At the DFT-HSE06 level, a neutral silicon-on-nickel antisite defect in CoCuNiSi (F-43m, no. 216) (32-atom supercell, elemental reference states) (remark: doubtful: it includes the strain energy of another functional's geometry) shows a ΔE_f of 1.51 eV.
At the DFT-HSE06 level, Y2Sc2BiTe3 (Cmmm) shows a calculated electronic band gap of 0.00 eV.
According to SCAN+rVV10, the CCsNSe(100) surface (Pnma, no. 62) (12.1 Å thick film) has an electron affinity (EA) of 1.33 eV.
According to DFT-r2SCAN, zirconium substituting for tantalum (3-fold site) in N3NbTa2 (P-6, no. 174) (1 of 12 replaced) has an a-axis lattice constant of 5.225 angstrom, a c of 2.919 angstrom, an avg. dopant–NN distance (3 neighbors) of 2.104 angstrom and a relative change in volume per atom of 0.520 %.
At the MS-PBEl level, a film, in (100) orientation, of AlSi2Zr2 (ca. 8 Å thick, in the ordered crystal's own setting, outermost Al sites occupied by In) shows an average DOS within approximately ±0.2 eV of the Fermi level of 0.566 states/eV per atom.
At the DFT (LDA) level, aluminum substituting for zinc in AuMg3Zn2 (P4/mmm, no. 123) (1 of 8 replaced) (remark: doubtful: it includes the strain energy of another functional's geometry) shows a ΔE_sub of 0.16 eV.
According to MACE-MPA-0 (machine-learned potential), Se substituting for S in Rb2Zn3S4 (Ibam) (1 in 16) has a ΔE_sub of 0.15 eV.
According to MEAM (force field), the CuPt5(100) surface (C2/m, no. 12) (17.4 Å thick film) has a γ_surf of 2.17 J/m².
According to DFT-r2SCAN, Mo4NiRh3Ti8 (Pm-3m, no. 221) has an enthalpy of formation of -0.49 eV atom⁻¹.
According to DFT-PBEsol, indium substituting for strontium in CrO6Sr2Ta (I4/m, no. 87) (1 of 8 replaced) (remark: not the ground state) has a cell spin magnetic moment of 11 Bohr magnetons and a maximum atom-resolved spin moment of 2.290 Bohr magnetons.
At the DFT-HSE06 level, antimony substituting for hafnium in strontium hafnate (R-3c, no. 167) (1 of 6 replaced) shows a ΔE_sub of 8.25 eV.
According to DFT-HSE06, the (11-20) surface of Ti3WAl2C2 (P3m1) (6.0 Å film) has an electron work function of 3.46 eV.